At the r2SCAN meta-GGA level, PbY2O4 [Fd-3m] shows an electron band mass of 1.20 m₀. According to r2SCAN meta-GGA, FrReF6 [R-3m] has a hull distance of 0.0 meV per atom, a volumetric mass density of 5.50 g/cm^3 and a formation enthalpy with spin-orbit coupling of -2.629 eV/atom. At the r²SCAN+rVV10 level, BaSi2S5 [Fd-3m] shows a K0 of 36 GPa. According to r2SCAN meta-GGA, Tl3AcOs2O9 [P-3m1] has a volume per atom of 14.9 Å^3/atom. According to r2SCAN meta-GGA, Ca3Au8Ge3 [C2/m] has a resistivity–mean free path product along the worst axis of 27.0 ×10⁻¹⁶ Ω m². According to r²SCAN+U, La4CuMn3O12 [P-1] has a N_5d(EF) of La in states/(eV·La atom) of 0.005, a N_4f(EF) of La in states/(eV·La atom) of 0.002, a N_3d(EF) of Cu in states/(eV·Cu atom) of 0.23, a N_3d(EF) of Mn in states/(eV·Mn atom) of 0.19 and a N_2p(EF) of O in states/(eV·O atom) of 0.039. According to r²SCAN+rVV10, Rb2TiBr6 (rubidium hexabromotitanate(IV)) [Fm-3m] has a distance between the nearest titanium and bromine atoms of 2.51 Å and a distance between the nearest rubidium and bromine atoms of 3.68 Å. At the r2SCAN meta-GGA level, YIr2Si2 [I4/mmm] shows an average Y Bader charge of 1.79 e, an average Ir Bader charge of -1.65 e and an average Si Bader charge of 0.75 e. According to r²SCAN+rVV10, C13H8Cl2N6O2 [P-1] has a volume per atom of 10.9 Å^3/atom. At the r²SCAN+rVV10 level, LiAgCeBr6 [P-31c] shows a formation energy per atom of -1.45 eV/atom. At the r2SCAN meta-GGA level, ordered Ba1.5Ca0.5SnO3 [P-3m1] shows a C11 of 124 GPa, a C12 of 42.1 GPa, a C13 of 32.8 GPa, a C33 of 140 GPa, a C44 of 27.2 GPa and a C14 of -6.0 GPa. At the r²SCAN shifted to the HSE06 gap level, KEuPO4 [Pnma] shows a direct absorption onset at α = 1 μm⁻¹ of 4.12 eV, a calculated onset–gap separation (E_onset − E_gap) of 0.73 eV, a direct absorption onset at α = 10 μm⁻¹ of 4.68 eV, a direct absorption coefficient at 589 nm of 0.00 per μm and an ideal solar conversion efficiency of a 0.5 micron thick PV cell without phonon-assisted absorption of 0.5 %.